Simulation summary

Formula  Symmetry  System  Functional  Remark  Result
AlGeP  P3m1  (10-11) surface, ending in Al over P, from the bulk band edges  DFT (r2SCAN)  -  ionization potential 5.54 eV
La₃Cu₃Bi₄  I-43d  lanthanum-on-copper antisite (La(Cu)), under the most favorable growth conditions for the defect  r2SCAN+rVV10 with HSE06 band edges  further charges may be stable  formation energy with Fermi level in mid gap 5.17 eV
Ba₂ZnTeO₆  Fm-3m  (111) facet, outermost layer a half layer of Zn, subsurface BaO₃, from the bulk band edges  DFT (r2SCAN)  -  electron affinity 3.47 eV
Ag₂SnTe₂Se  Cmc2₁  hydrogen in an interstitial position (Hᵢ)  r2SCAN+rVV10 with HSE06 band edges  further charges may be stable  transition level above valence band (+1/-1) 0.52 eV; transition level below conduction band (+1/-1) 0.01 eV